{"formula": "LiLaV2O7", "sg": "I-4m2", "case": "under uniaxial strain of +1% in the [110] direction", "xc": "DFT-PBEsol", "remark": "doubtful: the gap is so narrow that the bands may be inverted", "effective mass of electrons [m_0]": 0.42}
{"formula": "zincblende aluminum phosphide", "case": "+2.4% (110) biaxial strain, out-of-plane dimension fixed", "xc": "PBE+D3(BJ)", "strain energy [meV per atom]": 14.83, "⟨σ∥⟩ (tension positive) [GPa]": 4.668}
{"formula": "Mo4S3Te5", "sg": "Cm", "case": "-2.4% uniaxial strain along [010]", "xc": "r²SCAN+rVV10", "calculated energy gap [eV]": 0.64}
{"formula": "In7PAs6", "sg": "R3m", "xc": "GFN1-xTB (tight binding)", "V/N [Å³ per atom]": 27.9}
{"formula": "NaMnAs", "sg": "P4/nmm", "case": "-2.4% biaxial strain in the (110) plane", "xc": "DFT-PBEsol", "magnetic moment [Bohr magnetons per atom]": 0.00}
{"formula": "GeBiSb3S7", "sg": "P3m1", "xc": "rev-vdW-DF2", "hole effective mass mh* harmonically averaged over directions [m_0]": 0.395}
{"formula": "PtNiGeSi", "sg": "Pmn2_1", "case": "(001) in-plane biaxial strain of -1.2%", "xc": "DFT-PBEsol", "V/N [Å³ per atom]": 13.9}
{"formula": "C40 chromium disilicide", "case": "under uniaxial strain of +2.4% in the [0001] direction", "xc": "GW (G0W0@PBE)", "calculated minimum direct energy gap [eV]": 0.772, "experimental value": "unstrained CrSi2 (P6222): smallest direct gap = 0.67 eV (optical absorption)"}
{"formula": "Fe2OSe", "sg": "I-4m2", "xc": "DFT (LDA)", "remark": "not the ground state", "formation energy per atom [eV/atom]": -0.47}
{"formula": "ordered In0.5Al0.5As0.5Sb0.5", "sg": "R3m", "case": "at 1 GPa", "xc": "PET-OMAD-S (machine-learned potential)", "V/N [Å³ per atom]": 28.1}
{"formula": "ordered Sn0.25Si0.25Ge0.5", "sg": "P3m1", "case": "(0001) in-plane biaxial strain of -1.5%", "xc": "DFT-PBEsol", "lattice strain perpendicular to the (0001) planes [%]": 0.768}
{"formula": "Fe5Co2Pt2Ni", "sg": "P4/mmm", "case": "under uniaxial strain of -1% in the [110] direction", "xc": "DFT-PBEsol", "magnetic moment [Bohr magnetons per atom]": 1.81}